| crystal | space group | system | method | remark | result |
|---|---|---|---|---|---|
| Al3Nb | No. 139 | D0₂₂, shear (110)/[1-11], all other stress components relaxed | DFT (r2SCAN) | - | minimum eigenvalue of the acoustic tensor at 21% shear strain 1.1 GPa |
| NbC | No. 225 | [110] tensile deformation with full transverse and shear relaxation | DFT (r2SCAN) | - | ρv² of the slowest elastic wave at 7.5% elongation 149.4 GPa |
| Ru | No. 225 | (100) equi-biaxial tensile straining with free Poisson relaxation perpendicular to the plane | DFT (r2SCAN) | run without spin, though a magnetic state lies lower at the highest stress; past the first instability in r2SCAN | ρv² of the softest acoustic branch as q → 0 (ε_biaxial = 6%) 112.6 GPa; ρv² of the softest acoustic branch as q → 0 (ε_biaxial = 10%) 48.6 GPa |
| AlTi | No. 123 | L1_0 structure, uniaxial compression along [100], other stresses relaxed | DFT (r2SCAN) | run without spin, though a magnetic state lies lower at the highest stress | stiffness of the softest long-wavelength acoustic mode at 12% compressive strain 22.2 GPa |